DFT results

## orthorhombic CoTaO4 [Cmm2]
r2SCAN+U results
density ρ: 8.20 g cm⁻³